compound; symmetry; case; functional; theoretical bandgap [eV]
CdSnO2; P4mm; at 0.5 GPa; PBEsol+D3; 0.32